Simulation summary

Q: What does evGW0@r2SCAN give for a neutral Mn-on-Ni antisite in Ca3MnNiO6 (R-3c) (44-atom cell) (remark: not the ground state)?
A: The computed largest gap near E_F is 4.125 eV and the computed gap between the highest occupied and lowest unoccupied levels is 4.125 eV.